Within r²SCAN, ScNbO4 [I4_1/a, no. 88] is found to have an atomic volume of 11 Å3/atom.
HfTi2C2N [I4mm] was studied in HSE, where its density of electronic states g(E) within roughly 0.4 eV on either side of the Fermi level equals 0.193 states/eV per atom.
Within SevenNet-l3i5 (machine-learned potential), a neutral Zn vacancy (site 6 of 8) in Zn2SeTe [P3m1] (48-atom cell, from the pure elements) is found to have a formation energy of 1.6 eV.
Within BLYP, Au substituting for Mg in MgZr4Cu [P4/mmm, no. 123] (1 of 4 replaced) (remark: doubtful: it includes the strain energy of another functional's geometry) is found to have a substitutional energy of -1.1 eV.